* Sc/Nb co-doped tetragonal ZrO2 (P42/nmc) with 3.12% Sc and 3.12% Nb on the cation sites, stress-free, one quasi-random Zr30ScNbO64 cell: DFT (LDA) (remark: not checked against measurements) mean electronic dielectric constant 5.62
* one Fe atom on free-standing monolayer 1T-HfSe2 with one Se vacancy in the upper face, where it lands from below: r²SCAN+rVV10 (remark: this method missed its lab check) h above the central plane of the sheet -1.43 angstrom